HSE06 with spin–orbit coupling run on K(NH3)2NH2 (space group C2221), electrons finished: 600 K Seebeck coefficient when doped to 1e+18 carriers per cubic centimeter = -488 μV K⁻¹, 600 K Seebeck coefficient when doped to 1e+19 carriers per cubic centimeter = -293 μV K⁻¹, 600 K Seebeck coefficient when doped to 1e+20 carriers per cubic centimeter = -120 μV K⁻¹
r2SCAN with spin–orbit coupling run on monoclinic RbSbO2 (space group C2/c, monoclinic), positive charge carriers (holes) finished: 600 K Seebeck coefficient when doped to 1e+18 carriers per cubic centimeter = 785 μV K⁻¹, 600 K Seebeck coefficient when doped to 1e+19 carriers per cubic centimeter = 587 μV K⁻¹, 600 K Seebeck coefficient when doped to 1e+20 carriers per cubic centimeter = 388 μV K⁻¹, 600 K Seebeck coefficient when doped to 1e+21 carriers per cubic centimeter = 188 μV K⁻¹
HSE06 with spin–orbit coupling run on monoclinic Li5NbO5 (space group C2/c, monoclinic), conduction electrons finished: 600 K Seebeck coefficient when doped to 1e+18 carriers per cubic centimeter = -583 μV K⁻¹, 600 K Seebeck coefficient when doped to 1e+19 carriers per cubic centimeter = -386 μV K⁻¹, 600 K Seebeck coefficient when doped to 1e+20 carriers per cubic centimeter = -202 μV K⁻¹, 600 K Seebeck coefficient when doped to 1e+21 carriers per cubic centimeter = -88 μV K⁻¹
HSE06 with spin–orbit coupling run on rhombohedral Ag3Sc3ZrS8 (space group R-3m, rhombohedral), positive charge carriers (holes) finished: 600 K Seebeck coefficient when doped to 1e+18 carriers per cubic centimeter = 707 μV K⁻¹, 600 K Seebeck coefficient when doped to 1e+19 carriers per cubic centimeter = 509 μV K⁻¹, 600 K Seebeck coefficient when doped to 1e+20 carriers per cubic centimeter = 311 μV K⁻¹, 600 K Seebeck coefficient when doped to 1e+21 carriers per cubic centimeter = 120 μV K⁻¹
HSE06 with spin–orbit coupling run on cubic Rb2SiF6 (rubidium silicofluoride) (space group Fm-3m, cubic), positive charge carriers (holes) (remark: The holes are so heavy that they may hop rather than move in bands, which the calculation assumes) finished: 600 K Seebeck coefficient when doped to 1e+18 carriers per cubic centimeter = 899 μV K⁻¹, 600 K Seebeck coefficient when doped to 1e+19 carriers per cubic centimeter = 701 μV K⁻¹, 600 K Seebeck coefficient when doped to 1e+20 carriers per cubic centimeter = 502 μV K⁻¹, 600 K Seebeck coefficient when doped to 1e+21 carriers per cubic centimeter = 302 μV K⁻¹
r2SCAN with spin–orbit coupling run on tetragonal Li2PdF6 (space group P42/mnm, tetragonal), conduction electrons finished: 600 K Seebeck coefficient when doped to 1e+18 carriers per cubic centimeter = -834 μV K⁻¹, 600 K Seebeck coefficient when doped to 1e+19 carriers per cubic centimeter = -636 μV K⁻¹, 600 K Seebeck coefficient when doped to 1e+20 carriers per cubic centimeter = -437 μV K⁻¹, 600 K Seebeck coefficient when doped to 1e+21 carriers per cubic centimeter = -236 μV K⁻¹
HSE06 with spin–orbit coupling run on tetragonal NaPdPS4 (space group I4/mcm, tetragonal), positive charge carriers (holes) finished: 600 K Seebeck coefficient when doped to 1e+18 carriers per cubic centimeter = 634 μV K⁻¹, 600 K Seebeck coefficient when doped to 1e+19 carriers per cubic centimeter = 437 μV K⁻¹, 600 K Seebeck coefficient when doped to 1e+20 carriers per cubic centimeter = 246 μV K⁻¹, 600 K Seebeck coefficient when doped to 1e+21 carriers per cubic centimeter = 101 μV K⁻¹
HSE06 with spin–orbit coupling run on triclinic Ba2BiO4 (space group P1, triclinic), positive charge carriers (holes) finished: 600 K Seebeck coefficient when doped to 1e+18 carriers per cubic centimeter = 389 μV K⁻¹, 600 K Seebeck coefficient when doped to 1e+19 carriers per cubic centimeter = 393 μV K⁻¹, 600 K Seebeck coefficient when doped to 1e+20 carriers per cubic centimeter = 199 μV K⁻¹, 600 K Seebeck coefficient when doped to 1e+21 carriers per cubic centimeter = 37 μV K⁻¹
HSE06 with spin–orbit coupling run on monoclinic SnSi2O6 (space group C2/c, monoclinic), positive charge carriers (holes) finished: 600 K Seebeck coefficient when doped to 1e+18 carriers per cubic centimeter = 803 μV K⁻¹, 600 K Seebeck coefficient when doped to 1e+19 carriers per cubic centimeter = 605 μV K⁻¹, 600 K Seebeck coefficient when doped to 1e+20 carriers per cubic centimeter = 406 μV K⁻¹, 600 K Seebeck coefficient when doped to 1e+21 carriers per cubic centimeter = 210 μV K⁻¹
HSE06 with spin–orbit coupling run on orthorhombic HgCd3S4 (space group Pmn21, orthorhombic), positive charge carriers (holes) finished: 600 K Seebeck coefficient when doped to 1e+18 carriers per cubic centimeter = 666 μV K⁻¹, 600 K Seebeck coefficient when doped to 1e+19 carriers per cubic centimeter = 468 μV K⁻¹, 600 K Seebeck coefficient when doped to 1e+20 carriers per cubic centimeter = 276 μV K⁻¹, 600 K Seebeck coefficient when doped to 1e+21 carriers per cubic centimeter = 111 μV K⁻¹
HSE06 with spin–orbit coupling run on orthorhombic SrYAgTe2S (space group Cmcm, orthorhombic), conduction electrons finished: 600 K Seebeck coefficient when doped to 1e+18 carriers per cubic centimeter = -506 μV K⁻¹, 600 K Seebeck coefficient when doped to 1e+19 carriers per cubic centimeter = -310 μV K⁻¹, 600 K Seebeck coefficient when doped to 1e+20 carriers per cubic centimeter = -137 μV K⁻¹, 600 K Seebeck coefficient when doped to 1e+21 carriers per cubic centimeter = -47 μV K⁻¹
HSE06 with spin–orbit coupling run on monoclinic Ca2InSbO6 (space group P21/c, monoclinic), conduction electrons finished: 600 K Seebeck coefficient when doped to 1e+18 carriers per cubic centimeter = -464 μV K⁻¹, 600 K Seebeck coefficient when doped to 1e+19 carriers per cubic centimeter = -270 μV K⁻¹, 600 K Seebeck coefficient when doped to 1e+20 carriers per cubic centimeter = -104 μV K⁻¹
HSE06 with spin–orbit coupling run on trigonal Ba3SeS2 (space group P-3m1, trigonal), conduction electrons finished: 600 K Seebeck coefficient when doped to 1e+18 carriers per cubic centimeter = -588 μV K⁻¹, 600 K Seebeck coefficient when doped to 1e+19 carriers per cubic centimeter = -391 μV K⁻¹, 600 K Seebeck coefficient when doped to 1e+20 carriers per cubic centimeter = -201 μV K⁻¹, 600 K Seebeck coefficient when doped to 1e+21 carriers per cubic centimeter = -63 μV K⁻¹
HSE06 with spin–orbit coupling run on Ca2SiS4 (space group Pnma), electrons finished: 600 K Seebeck coefficient when doped to 1e+18 carriers per cubic centimeter = -639 μV K⁻¹, 600 K Seebeck coefficient when doped to 1e+19 carriers per cubic centimeter = -440 μV K⁻¹, 600 K Seebeck coefficient when doped to 1e+20 carriers per cubic centimeter = -244 μV K⁻¹, 600 K Seebeck coefficient when doped to 1e+21 carriers per cubic centimeter = -74 μV K⁻¹
HSE06 with spin–orbit coupling run on K2Mg(H2P2O7)2·2H2O (space group P-1), holes (remark: The holes are so heavy that they may hop rather than move in bands, which the calculation assumes) finished: 600 K Seebeck coefficient when doped to 1e+18 carriers per cubic centimeter = 803 μV K⁻¹, 600 K Seebeck coefficient when doped to 1e+19 carriers per cubic centimeter = 604 μV K⁻¹, 600 K Seebeck coefficient when doped to 1e+20 carriers per cubic centimeter = 406 μV K⁻¹, 600 K Seebeck coefficient when doped to 1e+21 carriers per cubic centimeter = 203 μV K⁻¹
r2SCAN with spin–orbit coupling run on hexagonal SmMgTl (space group P-62m, hexagonal), conduction electrons (remark: The undoped crystal's own electrons and holes change the coefficient by 10 μV/K or more up to 10²⁰ per cm³ at 300 K, up to 10²¹ at 600 K and up to 10²¹ at 900 K, and the second set's often at heavier doping and lower temperature too. Those values hang on the overlap, and on giving electrons and holes the same relaxation time. r2SCAN can close a real gap. In the DFT code and without spin-orbit coupling, HSE06 gives these bands no gap) finished: 600 K Seebeck coefficient when doped to 1e+18 carriers per cubic centimeter = -36 μV K⁻¹, 600 K Seebeck coefficient when doped to 1e+19 carriers per cubic centimeter = -37 μV K⁻¹, 600 K Seebeck coefficient when doped to 1e+20 carriers per cubic centimeter = -49 μV K⁻¹, 600 K Seebeck coefficient when doped to 1e+21 carriers per cubic centimeter = -67 μV K⁻¹